Computed values

compound & space group & case & theory & result \\
\hline
AlPSiS & P3m1 & - & rev-vdW-DF2 & reciprocal of the direction-averaged inverse hole effective mass 0.471 m_0; G_VRH 22.50 GPa; Young's modulus E in the Hill approximation 56.00 GPa; C11 136.3 GPa; C12 29.55 GPa \\
rhombohedral yttrium orthoferrite (YFeO₃) & R3̄c & at the lattice parameters of LaFeO₃ & r²SCAN+SOC & largest atomic spin magnetic moment 4.164 Bohr magnetons; highest atom-resolved orbital moment mL in absolute value 0.013 Bohr magnetons \\